r2SCAN+U and HSE06 predicts that La4Co3FeO12 (P-1, no. 2) has a static relative permittivity of 26.7. r²SCAN gives Zn2SiO4 (I-42m, no. 121) a static relative permittivity of 6.5. In the lab, Zn2SiO4 (willemite) shows a static permittivity of 6.6 (ceramic, millimeter-wave frequency). r2SCAN and r2SCAN+rVV10 predicts that K2Au2SnS4 (P-1, no. 2) has a static relative permittivity of 8.8. r2SCAN+U and HSE06 gives NaFe(SeO4)2 (C2/m, no. 12) a static relative permittivity of 9.2. r2SCAN and r2SCAN+rVV10 gives SnP2O6F2 (P-3, no. 147) a static relative permittivity of 4.8. r²SCAN gives Pb4Zr3TiO12 (Cm) a static relative permittivity of 54.0. Measurements on PbZr0.75Ti0.25O3 (alloy) find a static permittivity of 380 (ceramic, doped with 1 mol% Nb2O5). r2SCAN and HSE06 predicts that AuAlCr4S8 (F-43m, no. 216) has a static relative permittivity of 10.8. r²SCAN gives MgZrSe2 (P63/mmc, no. 194) a static relative permittivity of 17.6. r2SCAN and HSE06 predicts that Cs2KMn(CN)6 (P21/c) has a static relative permittivity of 5.3. r2SCAN+U and HSE06 gives Ni2Ge3O8 (C2/m, no. 12) a static relative permittivity of 9.7. r2SCAN and r2SCAN+rVV10 gives ZnSb2F8 (C2/m) a static relative permittivity of 12.5. PBEsol+U gives V3MoO6 (R3, no. 146) a static relative permittivity of 16.9. r2SCAN+U predicts that InMoO4 (P-3m1) has a static relative permittivity of 19.0. r²SCAN predicts that CaIrO3-type Al2O3 has a static relative permittivity of 52.1. Measurements on Al2O3 (phase not stated) find a static permittivity of 9. r²SCAN predicts that MgAl2SnO6 (R3, no. 146) has a static relative permittivity of 10.6. r²SCAN gives KY2CuS4 (Cmcm, no. 63) a static relative permittivity of 13.6. r2SCAN and HSE06 gives PuPO4 (P21/c) a static relative permittivity of 12.2. PBEsol+U predicts that LaMoO4 (C2/c, no. 15) has a static relative permittivity of 23.7. r2SCAN and r2SCAN+rVV10 predicts that Ca(N2H4)2(BH4)2 (C2/m) has a static relative permittivity of 5.3. r²SCAN gives Sn3GeO5 (P21) a static relative permittivity of 26.4. r²SCAN gives cubic BaF2 (Fm-3m, no. 225) a static relative permittivity of 7.7. When it is measured, the static permittivity is 7.33 (cubic, at 2 MHz). r2SCAN and r2SCAN+rVV10 gives Ba2Sr2BiSbO (I4mm, no. 107) a static relative permittivity of 22.5. r2SCAN and HSE06 predicts that Li2RuF6 (P42/mnm) has a static relative permittivity of 6.5. r2SCAN+U and HSE06 predicts that CaCrP2O7 (P-1, no. 2) has a static relative permittivity of 7.3.